Within transition-state theory on RPBE with r2SCAN+rVV10's prefactor, Ni/Ag(100), single adatom at a close-packed step (remark: the same calculation in r2SCAN+rVV10 missed its lab check on barriers; the adatom is metastable, as it's lower once it enters or rearranges the surface; functionals disagree on its spin) is found to have a Γ_edge per path for hops along the step foot at 25 °C of 59000 s⁻¹, a Γ_edge per path for hops along the step foot at 100 °C of 2.2e+06 s⁻¹, a Γ_edge per path for hops along the step foot at 250 °C of 1.4e+08 s⁻¹ and a Γ_edge per path for hops along the step foot at 400 °C of 1.4e+09 s⁻¹.
a single adatom of Bi at a step of type A (square microfacet) on Ni(111) was studied in transition-state theory on RPBE (remark: the same calculation in r2SCAN+rVV10 missed its lab check on barriers), where its Γ_edge per path for hops along the step foot at 25 °C equals 4.3e+07 s⁻¹, its Γ_edge per path for hops along the step foot at 100 °C equals 3.6e+08 s⁻¹, its Γ_edge per path for hops along the step foot at 250 °C equals 4e+09 s⁻¹ and its Γ_edge per path for hops along the step foot at 400 °C equals 1.5e+10 s⁻¹.
Within transition-state theory on r2SCAN+rVV10, Ti/Au(100), single adatom at a close-packed step (remark: this method missed its lab check on barriers; the adatom is metastable, as it's lower once it enters or rearranges the surface; a lower route may have been missed) is found to have a Γ_edge per path for hops along the step foot at 25 °C of 8700 s⁻¹, a Γ_edge per path for hops along the step foot at 100 °C of 490000 s⁻¹, a Γ_edge per path for hops along the step foot at 250 °C of 4.8e+07 s⁻¹ and a Γ_edge per path for hops along the step foot at 400 °C of 6.1e+08 s⁻¹.
a single adatom of Mg at a step of type A (square microfacet) on Al(111) was studied in transition-state theory on r2SCAN+rVV10 (remark: this method missed its lab check on barriers), where its Γ_edge per path for hops along the step foot at 25 °C equals 4.7e+08 s⁻¹, its Γ_edge per path for hops along the step foot at 100 °C equals 2.9e+09 s⁻¹, its Γ_edge per path for hops along the step foot at 250 °C equals 2.4e+10 s⁻¹ and its Γ_edge per path for hops along the step foot at 400 °C equals 7.6e+10 s⁻¹.
a single Fe adatom at an A step (with a square microfacet) of Pt(111) was studied in transition-state theory on RPBE with PBEsol's prefactor (remark: the same calculation in r2SCAN+rVV10 missed its lab check on barriers), where its Γ_edge per path for hops along the step foot at 25 °C equals 1.5 s⁻¹, its Γ_edge per path for hops along the step foot at 100 °C equals 520 s⁻¹, its Γ_edge per path for hops along the step foot at 250 °C equals 410000 s⁻¹ and its Γ_edge per path for hops along the step foot at 400 °C equals 1.6e+07 s⁻¹.
Within transition-state theory on RPBE with PBEsol's prefactor, Pt/Rh(100), single adatom at a close-packed step (remark: the same calculation in r2SCAN+rVV10 missed its lab check on barriers) is found to have a Γ_edge per path for hops along the step foot at 25 °C of 340 s⁻¹, a Γ_edge per path for hops along the step foot at 100 °C of 34000 s⁻¹, a Γ_edge per path for hops along the step foot at 250 °C of 6.6e+06 s⁻¹ and a Γ_edge per path for hops along the step foot at 400 °C of 1.2e+08 s⁻¹.
a single adatom of Nb at a step of type A (square microfacet) on Re(0001) was studied in transition-state theory on r2SCAN+rVV10 (remark: this method missed its lab check on barriers), where its Γ_edge per path for hops along the step foot at 25 °C equals 44000 s⁻¹, its Γ_edge per path for hops along the step foot at 100 °C equals 1.7e+06 s⁻¹, its Γ_edge per path for hops along the step foot at 250 °C equals 1.1e+08 s⁻¹ and its Γ_edge per path for hops along the step foot at 400 °C equals 1.2e+09 s⁻¹.
Ti/V(110), single adatom at a close-packed step was studied in transition-state theory on RPBE with PBEsol's prefactor (remark: the same calculation in r2SCAN+rVV10 missed its lab check on barriers), where its Γ_edge per path for hops along the step foot at 25 °C equals 1.2e+09 s⁻¹, its Γ_edge per path for hops along the step foot at 100 °C equals 5.4e+09 s⁻¹, its Γ_edge per path for hops along the step foot at 250 °C equals 3.2e+10 s⁻¹ and its Γ_edge per path for hops along the step foot at 400 °C equals 8.4e+10 s⁻¹.